HSE06 predicts that Cd2ZnTe3 (space group P3m1) (+1% biaxial strain in the (0001) plane) has a lattice parameter a of 4.583 Å, a c-axis lattice parameter of 11.09 Å, a crystal density of 5.539 g/cm^3, a mean NN distance of 2.760 Å, a smallest first-neighbour distance of zinc of 2.663 Å and a maximum distance from Zn to its first-shell neighbors of 2.757 Å.